Calculated properties

Calculations on the initial complex formed between NbCl5 and CH3OH in the gas phase before protolytic cleavage to Nb(CH3O)Cl4 and HCl (total electron spin 0) with r2SCAN-D4//ωB97X-D3(BJ) (remark: not checked against measurements) yield an enthalpy at 298 K relative to the separated reactants of -76.2 kJ/mol.
With ωB97M-V//ωB97X-D3(BJ), we obtain for the gas-phase encounter complex of HfCl4 and Si(OH)(OSiH3)3 leading to Hf(OH)Cl3 and SiCl(OSiH3)3 (singlet; second reactant: a molecular model of a lone silanol; surface modeled: silica) (remark: not checked against measurements) an enthalpy at 298 K relative to the separated reactants of -92.0 kJ/mol.
Calculations on the Al(CH3)3···SiF(OH)(OSiH3)2 reactant complex leading to Al(OSiF(OSiH3)2)(CH3)2 and CH4 in the gas phase (singlet; second reactant: a molecular model of a silanol beside a fluoride; surface modeled: silica) with ωB97M-V//ωB97X-D3(BJ) (remark: not checked against measurements) yield an enthalpy at 298 K relative to the separated reactants of -70.3 kJ/mol.
Calculations on the reactant complex of the gas-phase reaction Ru(chd)(CO)2 + Si(OH)(OSiH3)3 → RuH(OSi(OSiH3)3)(chd)(CO)2 (singlet; second reactant: a molecular model of a lone silanol; surface modeled: silica; chd: 1,3-cyclohexadiene) with ωB97M-V//ωB97X-D3(BJ) (remark: not checked against measurements) yield an enthalpy at 298 K relative to the separated reactants of -132.8 kJ/mol.
With ωB97M-V//ωB97X-D3(BJ), we obtain for the pre-reaction complex for the gas-phase abstraction reaction BBr3 + SiCl3 → BBr2 + SiBrCl3 (multiplicity: doublet) (remark: not checked against measurements) an enthalpy at 298 K relative to the separated reactants of -41.2 kJ/mol.
Calculations on the reactant complex (RC) for the insertion reaction InF3 + SiCl2 → In(SiCl2F)F2 in the gas phase (total electron spin 0) with PW6B95-D3(BJ)//ωB97X-D3(BJ) (remark: not checked against measurements) yield an enthalpy at 298 K relative to the separated reactants of -160.3 kJ/mol.
Calculations on the product complex of the gas-phase reaction Si(CH3)2(N(CH3)2)2 + Si(OH)2(OSiH3)2 → Si(CH3)2(N(CH3)2)(OSi(OH)(OSiH3)2) + HN(CH3)2 (singlet; second reactant: a molecular model of a geminal silanol; surface modeled: silica) with PBE0-D3(BJ)//ωB97X-D3(BJ) (remark: not checked against measurements) yield an enthalpy at 298 K relative to the separated reactants of -126.0 kJ/mol.
Calculations on the product complex (PC) for the ligand exchange SiH2I2(g) + Al(CH3)3(g) → SiH2ICH3(g) + Al(CH3)2I(g) (total electron spin 0) with PW6B95-D3(BJ)//ωB97X-D3(BJ) (remark: not checked against measurements) yield an enthalpy at 298 K relative to the separated reactants of -132.3 kJ/mol.
With r2SCAN-D4//ωB97X-D3(BJ), we obtain for the product complex of the gas-phase ligand exchange Rh(acac)(cod) + Zn(C2H5)2 → Rh(C2H5)(cod) + Zn(C2H5)(acac) (singlet; acac: acetylacetonate, cod: 1,5-cyclooctadiene) (remark: not checked against measurements) an enthalpy at 298 K relative to the separated reactants of -80.0 kJ/mol.
Calculations on the reactant complex of the gas-phase abstraction Al(CH3)2Cl + H → Al(CH3)2 + HCl (doublet) with PBE0-D3(BJ)//ωB97X-D3(BJ) (remark: not checked against measurements) yield an enthalpy at 298 K relative to the separated reactants of -33.9 kJ/mol.
With PBE0-D3(BJ)//ωB97X-D3(BJ) (ωB97X-V for some structures), we obtain for an intermediate of the gas-phase ligand exchange MoOF4 + AlH3 → MoH(O)F3 + AlH2F (singlet, with both the old and the new bonds) (remark: not checked against measurements) an enthalpy at 298 K relative to the separated reactants of -129.0 kJ/mol.
With PW6B95-D3(BJ)//ωB97X-D3(BJ), we obtain for the reactant complex of the gas-phase reaction Al(CH3CH(CH3)O)(CH3)2 + Si(OCH3)(OSiH3)3 → Al(CH3O)(CH3)2 + Si(OSiH3)3(OCH(CH3)2) (singlet; second reactant: a molecular model of a methoxy group; surface modeled: silica) (remark: not checked against measurements) an enthalpy at 298 K relative to the separated reactants of -108.1 kJ/mol.